{"formula": "rutile hafnium(IV) oxide", "sg": "P4_2/mnm, no. 136", "xc": "r²SCAN", "remark": "doubtful: it includes the strain energy of another functional's geometry", "energy relative to the Pbca structure [meV/atom]": 26.73}
{"formula": "orthorhombic diindium trioxide", "sg": "Pbcn, no. 60", "xc": "SevenNet-0 (machine-learned potential)", "energy relative to the Pbca structure [meV/atom]": 8.70}
{"formula": "PdS2", "sg": "P63/mmc", "xc": "LDA", "energy relative to the Pbca structure [meV/atom]": 379.2}
{"formula": "bronze-phase titanium(IV) oxide", "xc": "LDA", "energy relative to the Pbca structure [meV/atom]": 8.83}